Calculated properties

When VTiO4 in Cmmm is calculated with r²SCAN (remark: doubtful: it includes the strain energy of another functional's geometry), the energy of formation is -2.93 eV per atom.
When ordered Ta1.5Nb1.5Si in R32 is calculated with GGA-PBEsol, the energy of formation is -0.36 eV per atom.
We ran AM05 on Ni6FeMn in Fm-3m (remark: doubtful: it includes the strain energy of another functional's geometry) and found that its energy of formation is -0.09 eV per atom.
We ran r²SCAN on ThNi2H2 in P6/mmm and found that its energy of formation is -0.39 eV per atom.
We ran SCAN on Zr2CSi in Pmmn (remark: doubtful: it includes the strain energy of another functional's geometry) and found that its energy of formation is -0.74 eV per atom.
We ran GGA-PBEsol on CSn2N4 in Pm and found that its energy of formation is 0.64 eV per atom.
When Bi2Ag3PS6 in P-3m1 is calculated with GGA-PBEsol, the energy of formation is -0.21 eV per atom.
We ran GGA-PBEsol on Pt7Co2Fe3 in P-4m2 and found that its energy of formation is -0.17 eV per atom.
We ran GGA-PBEsol on CuAl in P4/nmm and found that its energy of formation is -0.14 eV per atom. As measured, CuAl (η2, C2/m) has a formation enthalpy of -0.207 eV/atom.
We ran r²SCAN on ordered Sc0.75Al0.25N in R-3m and found that its energy of formation is -1.95 eV per atom.
We ran r²SCAN on InGa2YN4 in P3m1 (remark: doubtful: it includes the strain energy of another functional's geometry) and found that its energy of formation is -0.63 eV per atom.
We ran LDA on Al2Ga2AsSb3 in R3m (remark: doubtful: it includes the strain energy of another functional's geometry) and found that its energy of formation is -0.18 eV per atom.
We ran r²SCAN on ordered Sn1.5Ge0.5C in Cm and found that its energy of formation is 0.70 eV per atom.
We ran PET-MAD-S 1.6 (machine-learned potential) on In2AlBN4 in Cm and found that its energy of formation is -0.39 eV per atom.
When GeZr2O6 in C2 is calculated with GGA-PBEsol (remark: doubtful: it includes the strain energy of another functional's geometry), the energy of formation is -2.70 eV per atom.
We ran r²SCAN on PbGe4 in I-4m2 (remark: doubtful: it includes the strain energy of another functional's geometry) and found that its energy of formation is 0.16 eV per atom.